{"formula": "third transition state in the aqueous cleavage of the Si-Si bond of Si(OH)3-Si(SiH3)3 (a cluster model of silicon) by water", "case": "3 further explicit waters, in pure water, associative path; at this point: 2 H transfers", "xc": "B3LYP-D4/C-PCM", "Si-Si distance (bond to the leaving group) [Å]": 4.078, "magnitude of the imaginary frequency [cm-1]": 1090}
{"formula": "second transition state in the aqueous cleavage of the Si-Si bond of Si(OH)3-Si(SiH3)(GeH3)2 (a cluster model of SiGe) by HF", "case": "3 further explicit waters, etchant at 1 mol/L, associative path; at this point: Si-Si breaks", "xc": "B3LYP-D4/C-PCM", "Si-Si distance (bond to the leaving group) [Å]": 3.075, "magnitude of the imaginary frequency [cm-1]": 51}
{"formula": "first intermediate of the wet-etch step in which aqueous HF2⁻ breaks the Si-Si bond of SiH(SiH3)2-SiH3 (cluster model of silicon)", "case": "2 further explicit waters, etchant at 1 mol/L, associative path; at this point: adduct", "xc": "B3LYP-D4/C-PCM", "Si-Si distance (bond to the leaving group) [Å]": 2.480, "Si-F distance (new bond) [Å]": 1.901, "angle between the new bond and the bond to the leaving group [degrees]": 176}
{"formula": "second transition state in the aqueous cleavage of the Si-Si bond of SiH3-SiH3 (a cluster model of silicon) by HF", "case": "6 further explicit waters, etchant at 1 mol/L, associative path; at this point: Si-Si breaks and 2 H transfers", "xc": "B3LYP-D4/C-PCM", "Si-Si distance (bond to the leaving group) [Å]": 3.389, "magnitude of the imaginary frequency [cm-1]": 620}
{"formula": "the third intermediate in the aqueous cleavage of the Si-Si bond of SiF3-SiH(SiH3)2 (a cluster model of silicon) by water", "case": "3 further explicit waters, in pure water, associative path; at this point: adduct", "xc": "B3LYP-D4/C-PCM", "Si-Si distance (bond to the leaving group) [Å]": 2.344, "Si-O distance (new bond) [Å]": 1.695, "angle between the new bond and the bond to the leaving group [degrees]": 123}
{"formula": "second intermediate in the aqueous cleavage of the Si-Si bond of SiHF2-SiH3 (a cluster model of silicon) by HF2⁻ with NH4⁺", "case": "3 further explicit waters, etchant at 1 mol/L, its parts already together, associative path; at this point: adduct", "xc": "B3LYP-D4/C-PCM", "Si-Si distance (bond to the leaving group) [Å]": 2.388}
{"formula": "second transition state in the aqueous cleavage of the Si-Si bond of Si(OH)3-Si(SiH3)(GeH3)2 (a cluster model of SiGe) by water", "case": "3 further explicit waters, in pure water, associative path; at this point: Si-Si breaks and H transfer", "xc": "B3LYP-D4/C-PCM", "Si-Si distance (bond to the leaving group) [Å]": 2.870, "magnitude of the imaginary frequency [cm-1]": 50}
{"formula": "third transition state in the aqueous cleavage of the Si-Si bond of Si(OH)2-Si on an edge of a ten-atom cage cut from silicon and capped with H, as on a (100) face (a cluster model of silicon) by HF2⁻ with NH4⁺", "case": "3 further explicit waters, etchant at 1 mol/L, its parts already together, associative path; at this point: 3 H transfers", "xc": "B3LYP-D4/C-PCM", "Si-Si distance (bond to the leaving group) [Å]": 4.210, "magnitude of the imaginary frequency [cm-1]": 852}
{"formula": "the first intermediate in the aqueous cleavage of the Si-Si bond of SiH3-SiH3 (a cluster model of silicon) by F⁻", "case": "2 further explicit waters, etchant at 1 mol/L, associative path; at this point: adduct", "xc": "B3LYP-D4/C-PCM", "Si-Si distance (bond to the leaving group) [Å]": 2.349, "Si-F distance (new bond) [Å]": 1.940, "angle between the new bond and the bond to the leaving group [degrees]": 90}
{"formula": "TS1 for HF2⁻-induced cleavage of the Si-Si bond of the Si cluster model SiH(SiH3)2-SiH3 in water", "case": "no further explicit waters, etchant at 1 mol/L, direct path with no adduct; at this point: Si-F forms and Si-Si breaks", "xc": "B3LYP-D4/C-PCM", "Si-Si distance (bond to the leaving group) [Å]": 2.831, "magnitude of the imaginary frequency [cm-1]": 97, "Si-F distance (forming bond) [Å]": 1.736, "angle between the forming bond and the bond to the leaving group [degrees]": 177}
{"formula": "first intermediate in the aqueous cleavage of the Si-Si bond of SiH2-Si on an edge of a ten-atom cage cut from silicon and capped with H, as on a (100) face (a cluster model of silicon) by HF2⁻ with NH4⁺", "case": "3 further explicit waters, etchant at 1 mol/L, its parts already together, associative path; at this point: adduct", "xc": "B3LYP-D4/C-PCM", "Si-Si distance (bond to the leaving group) [Å]": 2.503, "Si-F distance (new bond) [Å]": 1.865, "angle between the new bond and the bond to the leaving group [degrees]": 172}
{"formula": "first intermediate in the aqueous oxidation of the Si-Si bond of SiHF2-SiH3 (a cluster model of silicon) by H2O2 with F⁻", "case": "3 further explicit waters, etchant at 1 mol/L, its parts already together, multistep oxidation; at this point: adduct", "xc": "B3LYP-D4/C-PCM", "Si-Si distance (bond to the leaving group) [Å]": 2.353, "Si-O distance (new bond) [Å]": 2.003, "angle between the new bond and the bond to the leaving group [degrees]": 86}
{"formula": "third transition state in the aqueous cleavage of the Si-Si bond of Si(OH)3-SiH2SiH3 (a cluster model of silicon) by HF", "case": "3 further explicit waters, etchant at 1 mol/L, associative path; at this point: 2 H transfers", "xc": "B3LYP-D4/C-PCM", "Si-Si distance (bond to the leaving group) [Å]": 3.966, "magnitude of the imaginary frequency [cm-1]": 462}
{"formula": "third transition state in the aqueous cleavage of the Si-Si bond of SiH(OH)2-SiH3 (a cluster model of silicon) by HF2⁻ with NH4⁺", "case": "3 further explicit waters, etchant at 1 mol/L, its parts already together, associative path; at this point: 3 H transfers", "xc": "B3LYP-D4/C-PCM", "Si-Si distance (bond to the leaving group) [Å]": 4.118, "magnitude of the imaginary frequency [cm-1]": 417}
{"formula": "the third transition state in the aqueous cleavage of the Si-Si bond of SiF3-Si(SiH3)(GeH3)2 (a cluster model of SiGe) by HF", "case": "3 further explicit waters, etchant at 1 mol/L, associative path; at this point: Si-O forms and H transfer", "xc": "B3LYP-D4/C-PCM", "Si-Si distance (bond to the leaving group) [Å]": 4.201, "magnitude of the imaginary frequency [cm-1]": 262, "Si-O distance (forming bond) [Å]": 2.611, "angle between the forming bond and the bond to the leaving group [degrees]": 84}
{"formula": "second transition state of Si-Si bond rupture in Si(SiH3)(OH)2-SiH3, modelling silicon, by F⁻(aq)", "case": "1 further explicit water, etchant at 1 mol/L, associative path; at this point: Si-Si breaks", "xc": "B3LYP-D4/C-PCM", "Si-Si distance (bond to the leaving group) [Å]": 3.625, "magnitude of the imaginary frequency [cm-1]": 41}